DFT-PBE run on Pt3NiGe2Si2 (Pm), -0.8% biaxial strain in the (010) plane finished: mean density of states in a window of roughly ±0.2 eV centred on EF = 0.290 states/eV per atom, E_strain = 1.123 meV atom⁻¹, mean in-plane normal stress in the tension-positive convention = -1.400 GPa
optB88-vdW run on PdNiSi2 (P21), -0.75% uniaxial strain along [001] finished: mean density of states in a window of roughly ±0.2 eV centred on EF = 0.310 states/eV per atom
DFT-PBE run on HfVS4, nanosheet, +1.6% uniaxial strain in its plane, at right angles to a shortest lattice vector finished: mean density of states in a window of roughly ±0.2 eV centred on EF = 0.454 states/eV per atom, spin polarization ratio near the Fermi energy = 95.11 %, largest local magnetic moment (spin contribution) = 1.068 μB, E_strain = 1.792 meV atom⁻¹, uniaxial stress (tension positive) = 1.104 N/m
DFT-PBE run on PtNiGe2 (P21/m) finished: mean density of states in a window of roughly ±0.2 eV centred on EF = 0.380 states/eV per atom
DFT-PBE run on Sr2RuSnO6 (I4/m) (remark: not the ground state) finished: mean density of states in a window of roughly ±0.2 eV centred on EF = 0.423 states/eV per atom, spin polarization ratio near the Fermi energy = -99.67 %, largest local magnetic moment (spin contribution) = 1.412 μB
PW91 run on Zr2HfC3 (P-3m1) finished: mean density of states in a window of roughly ±0.2 eV centred on EF = 0.148 states/eV per atom
SCAN run on HfZrTiN3 (P3m1), on the lattice of HfZrVN3 finished: mean density of states in a window of roughly ±0.2 eV centred on EF = 0.313 states/eV per atom
DFT-PBEsol run on TiWN (Cm), -2.25% biaxial strain in the (001) plane finished: mean density of states in a window of roughly ±0.2 eV centred on EF = 0.357 states/eV per atom, E_strain = 19.17 meV atom⁻¹, mean in-plane normal stress in the tension-positive convention = -11.56 GPa
DFT-PBE run on PbTi2SnSe6 (P4/mmm) (remark: doubtful) finished: mean density of states in a window of roughly ±0.2 eV centred on EF = 0.471 states/eV per atom
RPBE run on ordered TiSi0.5Ge0.5 (C2/m), -2.4% biaxial strain in the (010) plane finished: mean density of states in a window of roughly ±0.2 eV centred on EF = 0.486 states/eV per atom
LAK run on IrRu3 (Cmmm), at 4 GPa finished: mean density of states in a window of roughly ±0.2 eV centred on EF = 0.886 states/eV per atom, average electron speed at the Fermi level = 6.599 10⁵ m/s, spin polarization ratio near the Fermi energy = -6.87 %, largest local magnetic moment (spin contribution) = 1.045 μB
DFT-PBE run on CdIn (Pmmn), -4.5% biaxial strain in the (001) plane finished: mean density of states in a window of roughly ±0.2 eV centred on EF = 0.413 states/eV per atom